r2SCAN meta-GGA predicts that SrMg2Au4Al (R-3m) has an absorption cross section per unit volume of a small sphere in water from 400 to 700 nm of 14 μm²/μm³ and an absorption cross section per unit volume of a small sphere in water from 700 to 1350 nm of 4.2 μm²/μm³.
r2SCAN meta-GGA gives YCoBC (P4/nmm) an ε2 at 3 eV excluding the intraband (Drude) term of 9.6 and an ε2 at 5 eV excluding the intraband (Drude) term of 5.4.
r2SCAN meta-GGA predicts that Ba₃Sn₄ (P4₂/mnm) has a dNN(Sn–Sn) of 2.96 angstrom and a Ba–Sn nearest-neighbor distance of 3.49 angstrom.
r2SCAN meta-GGA predicts that C₂PSnV₄ (P-6m2) has a N(EF) including spin-orbit coupling of 0.56 per eV per atom.
r2SCAN meta-GGA predicts that NbTa₁₅ (Cmmm) has a hyperbolic window width of 0.00 eV and a mean imaginary part of the interband dielectric function from 800 to 2500 nm of 7.1.
r2SCAN meta-GGA gives Bi₂CuO₆Ta (P2₁/c) an effective mass of holes in the b direction of 1.2 m₀, a hole effective mass at 8° from the a axis of 1.6 m₀ and a mh at 8° to the (001) plane normal of 3.0 m₀.
r2SCAN meta-GGA gives Ac₃N₅V (I4/mcm) an atomic volume of 16.5 Å3/atom.
r2SCAN meta-GGA gives Ag₃Mn₃S₈V (R-3m) a total magnetic moment per atom of 0.87 μB per atom.